DFT results

We ran r2SCAN meta-GGA on Ti$_{5}$Ge$_{2}$Sb (space group I4/mcm, #140) and found that its formation energy from the elements is -0.7 eV per atom.

When C8H12Ag2N4O6S (space group C2/c) is calculated with r2SCAN+rVV10, the formation energy from the elements is -0.4 eV per atom.

When CaCo$_{3}$Ga$_{2}$ (space group P6/mmm, #191) is calculated with r2SCAN meta-GGA, the formation energy from the elements is -0.2 eV per atom.

We ran r2SCAN+rVV10 on Zn$_{2}$PI (space group I$\bar{4}$2d, #122) and found that its formation energy from the elements is -0.4 eV per atom.

When Cu$_{2}$AuCl$_{6}$ (space group C2/c, #15) is calculated with r2SCAN+U+rVV10, the formation energy from the elements is -0.6 eV per atom.

When La2AuGe (space group P21/m) is calculated with r2SCAN meta-GGA, the formation energy from the elements is -0.9 eV per atom.

When Ti$_{2}$NbMn$_{2}$ (space group Cmcm, #63) is calculated with r2SCAN meta-GGA, the formation energy from the elements is 0.0 eV per atom.

When Ba$_{5}$RhAu$_{2}$O (space group Cmc2$_{1}$, #36) is calculated with r2SCAN meta-GGA, the formation energy from the elements is -1.0 eV per atom.

When LaNiRhGaP (space group P4/nmm) is calculated with r2SCAN meta-GGA, the formation energy from the elements is -1.0 eV per atom.

When K3Pm2TmTe6 (space group C2/m) is calculated with r2SCAN+rVV10, the formation energy from the elements is -1.7 eV per atom.

We ran r2SCAN+U+rVV10 on (NH$_{4}$)$_{3}$KCu$_{2}$Cl$_{8}$·4H$_{2}$O (space group P$\bar{4}$, #81) and found that its formation energy from the elements is -0.9 eV per atom.

When KNaRhO$_{3}$ (space group C2/m, #12) is calculated with r2SCAN meta-GGA, the formation energy from the elements is -1.3 eV per atom.

When RbMn(CO$_{3}$)$_{2}$ (space group P$\bar{1}$, #2) is calculated with r2SCAN+U, the formation energy from the elements is -1.8 eV per atom.

We ran r2SCAN meta-GGA on CaIr$_{2}$Si$_{2}$ (space group P4/nmm, #129) and found that its formation energy from the elements is -1.0 eV per atom.

We ran r2SCAN meta-GGA on Cs$_{3}$NpF$_{7}$ (space group Cm, #8) and found that its formation energy from the elements is -3.5 eV per atom.

We ran r2SCAN meta-GGA on DyNiZn (space group P-62m) and found that its formation energy from the elements is -0.5 eV per atom.

We ran r2SCAN+rVV10 on YHBr$_{3}$ (space group P2/c, #13) and found that its formation energy from the elements is -1.6 eV per atom.

We ran r2SCAN+U+rVV10 on CoPtCl$_{6}$ (space group C2/c, #15) and found that its formation energy from the elements is -0.8 eV per atom.

When Sr2MgZnBi4 (space group I-4m2) is calculated with r2SCAN+rVV10, the formation energy from the elements is -0.6 eV per atom.

We ran r2SCAN+U on Li$_{4}$CuCo$_{5}$O$_{12}$ (space group C2, #5) and found that its formation energy from the elements is -1.4 eV per atom.

We ran r2SCAN+U on MnMoF6 (space group P-1) and found that its formation energy from the elements is -2.8 eV per atom.

When K$_{3}$CeDy$_{3}$Se$_{8}$ (space group R$\bar{3}$m, #166) is calculated with r2SCAN+rVV10, the formation energy from the elements is -2.0 eV per atom.

When Mn$_{2}$Co (space group C2/m, #12) is calculated with r2SCAN meta-GGA, the formation energy from the elements is -0.1 eV per atom.

We ran r2SCAN meta-GGA on La$_{4}$Pt$_{2}$In$_{5}$ (space group P2/m, #10) and found that its formation energy from the elements is -0.8 eV per atom.